## amorphous HfO2 on amorphous InGaZnO4, O atom (bonded to 3 Hf at 2.00 to 2.28 Å; 2.4 Å from the defect's centre; 4.5 Å into the amorphous HfO2 from the interface) at an O vacancy (charge +2; 3.7 Å into the amorphous HfO2 from the interface) in a stack
r2SCAN ΔSCF on HSE06 geometries results
remark: atoms' shifts narrowly missed their lab check; one small model of the interface; includes a wider rearrangement of the stack
core-level O 1s binding-energy shift (relative to the same atom without the defect): 0.68 eV